Formula; Symmetry; Method; Result
Mg2In9Sn; P4/mmm; r²SCAN; ΔE_hull 59 meV atom⁻¹
Ti3VMn2; P4/mmm; r²SCAN; "ΔE_hull 62 meV atom⁻¹; N(EF) 1.05 per eV per atom; unrenormalized Sommerfeld coefficient γ0 14.82 mJ/(mol K²); mass per unit volume 5.59 g/cm^3"
Sr8N4F3; C2/m; r²SCAN; "ΔE_hull 83 meV atom⁻¹; cohesion energy 4.12 eV atom⁻¹; mass per unit volume 4.41 g/cm^3"
PuSbI6; C2; r2SCAN+rVV10; ΔE_hull 13 meV atom⁻¹